DFT results

Within PET-OMat-S (machine-learned potential), Nb2IrGa3 [R-3m] is found to have a formation energy of -0.4 eV atom⁻¹. Within SCAN+rVV10, NiCu4In3 [P3m1] (remark: doubtful: it includes the strain energy of another functional's geometry) is found to have a formation energy of 0.3 eV atom⁻¹. Ca2Al2Se5 [P-3m1] was studied in rSCAN (remark: doubtful: it includes the strain energy of another functional's geometry), where its formation energy equals -1.5 eV atom⁻¹. Within rVV10, C12H10Cl2CdN2O4 [P-1] is found to have a formation energy of -0.5 eV atom⁻¹.